r²SCAN+rVV10 gives a C atom (bonded to 2 H, O and C) of intact adsorbed EtOH on clean TiN(100) slab (at a coverage of 0.86/nm²) a shortest bond length C-H of 1.09 Å, a longest bond length C-H of 1.10 Å, a bond length C-O of 1.44 Å, a bond length C-C of 1.51 Å and a height above the adsorbate-free surface's top heavy atom of 3.1 Å.